Te2S3 (Cm, #8)
functional: r²SCAN+rVV10
net spin moment: 0.00 Bohr magnetons per atom

Li2AgBi intermetallic (Pnma, #62)
functional: r²SCAN+D4
net spin moment: 0.00 Bohr magnetons per atom

IrO(NO3)2 (Cmcm, #63)
functional: r²SCAN+rVV10
remark: the magnetic order is undecided
net spin moment: 0.01 Bohr magnetons per atom

NiSi2Sb (C2/m, #12)
functional: r²SCAN+rVV10
net spin moment: 0.00 Bohr magnetons per atom

nickel copper carbide Ni2CuC2 (P-3m1, #164)
functional: r2SCAN meta-GGA
remark: the magnetic order is undecided
net spin moment: 0.21 Bohr magnetons per atom

Mn4B6O12Te (I-43m, #217)
functional: r²SCAN+U
net spin moment: 0.00 Bohr magnetons per atom

Sc2HfSi (P42/n)
functional: r2SCAN meta-GGA
remark: the magnetic order is undecided
net spin moment: 0.08 Bohr magnetons per atom

CuInAsO5 (P42/m, #84)
functional: r²SCAN+rVV10
net spin moment: 0.00 Bohr magnetons per atom

Pd2Hg3 intermetallic (P4/nmm, #129)
functional: r²SCAN+rVV10
net spin moment: 0.00 Bohr magnetons per atom

yttrium cobalt manganese fluoride YCoMnF7 (P212121, #19)
functional: r²SCAN+U
net spin moment: 0.00 Bohr magnetons per atom

manganese titanium nitride MnTiN2 (P63mc, #186)
functional: r2SCAN meta-GGA
net spin moment: 0.00 Bohr magnetons per atom

VP2 (C2/m)
functional: r²SCAN+rVV10
net spin moment: 0.00 Bohr magnetons per atom

MgGaNOF6 (Ima2)
functional: r2SCAN meta-GGA
net spin moment: 0.00 Bohr magnetons per atom

lead sulfide Pb6S5 (C2/m, #12)
functional: r²SCAN+rVV10
net spin moment: 0.00 Bohr magnetons per atom

La3NbS5 (C2/m)
functional: r²SCAN+rVV10
remark: the magnetic order is undecided
net spin moment: 0.03 Bohr magnetons per atom

indium vanadium oxide InVO4 (C2/c, #15)
functional: r2SCAN meta-GGA
net spin moment: 0.00 Bohr magnetons per atom

Li3Mg6Sb3N2 (P-3m1, #164)
functional: r²SCAN+rVV10
net spin moment: 0.00 Bohr magnetons per atom

copper indium phosphide Cu6InP3 (P4/mmm, #123)
functional: r²SCAN+rVV10
net spin moment: 0.00 Bohr magnetons per atom

BaNi(SeO4)2 (R-3)
functional: r²SCAN+U
remark: the magnetic order is undecided
net spin moment: 0.17 Bohr magnetons per atom

Ba4Mn2ScSbO10F (I41md, #109)
functional: r2SCAN meta-GGA
net spin moment: 0.00 Bohr magnetons per atom

Y2AgIn2 intermetallic (Pmc21, #26)
functional: r2SCAN meta-GGA
net spin moment: 0.00 Bohr magnetons per atom

Ca2SnI3 (R-3m)
functional: r²SCAN+rVV10
net spin moment: 0.00 Bohr magnetons per atom

copper zinc oxide Cu2ZnO2 (P1, #1)
functional: r2SCAN meta-GGA
net spin moment: 0.00 Bohr magnetons per atom

MnGeO2(BO3) (P21/c, #14)
functional: r²SCAN+U
net spin moment: 0.00 Bohr magnetons per atom